Calculated properties

* an adlayer of atomic F on N-terminated ε-TaN(10-11), 1.12 nm² cell: rev-vdW-DF2 (remark: the surface itself rearranges; may be far too high, as forms that rebuild the surface were set aside) Φ(θ = 17.9 nm⁻²) 5.97 eV, mean Bader charge per adsorbate at 17.9 per nm² -0.68 e
* one Al atom on free-standing pristine monolayer 1T-PtSe2: HSE06+rVV10 on r2SCAN+rVV10 geometries (remark: not checked against measurements; may not be converged) cross-layer diffusion barrier from the global-minimum site 2.13 eV